Calculated properties

compound & symmetry & functional & result \\
\hline
ZrPSe & #71 & HSE06 & calculated energy band gap 0.00 eV \\
RuCr2N & #160 & r2SCAN & d ln μ/d ln V of the magnetic moment μ 2.14; bulk modulus 213 GPa \\
Y12In3Al & P4/mmm & r2SCAN & yttrium 4d occupation number per atom 2.1; occupied Y 4d band center relative to the Fermi level -1.20 eV; indium 5s occupation number per atom 1.2; occupied In 5s band center relative to the Fermi level -5.67 eV; indium 5p occupation number per atom 2.6; occupied In 5p band center relative to the Fermi level -1.66 eV \\
Al2CuNiLa & #129 & r2SCAN & (ρλ)_max (worst transport axis) 25.9 ×10⁻¹⁶ Ω m² \\